{"formula": "C12H21ClN2O", "sg": "P-1", "xc": "r2SCAN+SOC", "valence spin splitting [meV]": 0.00, "valence spin splitting coefficient α [eV Å]": 0.00, "conduction spin splitting [meV]": 0.00, "conduction spin splitting coefficient α [eV Å]": 0.00}
{"formula": "Sb2Se3", "sg": "P21/m", "xc": "r2SCAN+SOC", "valence spin splitting [meV]": 0.00, "valence spin splitting coefficient α [eV Å]": 0.00, "conduction spin splitting [meV]": 0.00, "conduction spin splitting coefficient α [eV Å]": 0.00}
{"formula": "C12H14O6", "sg": "C2221", "xc": "r2SCAN+SOC", "valence spin splitting [meV]": 0.00, "conduction spin splitting [meV]": 1}
{"formula": "normal spinel Mg2TiO4", "xc": "r2SCAN+SOC", "valence spin splitting [meV]": 0.00, "valence spin splitting coefficient α [eV Å]": 0.00, "conduction spin splitting [meV]": 0.00, "conduction spin splitting coefficient α [eV Å]": 0.00}
{"formula": "C24H31KN4O16", "sg": "P-1", "xc": "r2SCAN+SOC", "valence spin splitting [meV]": 0.00, "valence spin splitting coefficient α [eV Å]": 0.00, "conduction spin splitting [meV]": 0.00, "conduction spin splitting coefficient α [eV Å]": 0.00}
{"formula": "Ti2PS10", "sg": "P21212", "xc": "r2SCAN+SOC", "valence spin splitting [meV]": 1, "conduction spin splitting [meV]": 0.00}
{"formula": "KAuCl2", "sg": "R-3m", "xc": "r2SCAN+SOC", "valence spin splitting [meV]": 0.00, "valence spin splitting coefficient α [eV Å]": 0.00, "conduction spin splitting [meV]": 0.00, "conduction spin splitting coefficient α [eV Å]": 0.00}
{"formula": "Ca2YBiO6", "sg": "R3", "xc": "r2SCAN+SOC", "valence spin splitting [meV]": 4, "conduction spin splitting [meV]": 0.00}
{"formula": "BaGa2(P2O7)2", "sg": "P-1", "xc": "r2SCAN+SOC", "valence spin splitting [meV]": 0.00, "valence spin splitting coefficient α [eV Å]": 0.00, "conduction spin splitting [meV]": 0.00, "conduction spin splitting coefficient α [eV Å]": 0.00}
{"formula": "Cs2BaBe2F8", "sg": "R-3m", "xc": "r2SCAN+SOC", "valence spin splitting [meV]": 0.00, "valence spin splitting coefficient α [eV Å]": 0.00, "conduction spin splitting [meV]": 0.00, "conduction spin splitting coefficient α [eV Å]": 0.00}
{"formula": "AgGaSiO4", "sg": "I-4", "xc": "r2SCAN+SOC", "valence spin splitting [meV]": 61, "conduction spin splitting [meV]": 0.00}
{"formula": "PbLa2Br2", "sg": "P-3m1", "xc": "r2SCAN+SOC", "valence spin splitting [meV]": 0.00, "valence spin splitting coefficient α [eV Å]": 0.00, "conduction spin splitting [meV]": 0.00, "conduction spin splitting coefficient α [eV Å]": 0.00}
{"formula": "Ba3Al2ThO8", "sg": "P-3m1", "xc": "r2SCAN+SOC", "valence spin splitting [meV]": 0.00, "valence spin splitting coefficient α [eV Å]": 0.00, "conduction spin splitting [meV]": 0.00, "conduction spin splitting coefficient α [eV Å]": 0.00}
{"formula": "CsRbGeOS2", "sg": "C2/m", "xc": "r2SCAN+SOC", "valence spin splitting [meV]": 0.00, "valence spin splitting coefficient α [eV Å]": 0.00, "conduction spin splitting [meV]": 0.00, "conduction spin splitting coefficient α [eV Å]": 0.00}
{"formula": "MoTe4Br", "sg": "P-1", "xc": "r2SCAN+SOC", "valence spin splitting [meV]": 0.00, "valence spin splitting coefficient α [eV Å]": 0.00, "conduction spin splitting [meV]": 0.00, "conduction spin splitting coefficient α [eV Å]": 0.00}
{"formula": "SbBO4", "sg": "I41/amd", "xc": "r2SCAN+SOC", "valence spin splitting [meV]": 0.00, "valence spin splitting coefficient α [eV Å]": 0.00, "conduction spin splitting [meV]": 0.00, "conduction spin splitting coefficient α [eV Å]": 0.00}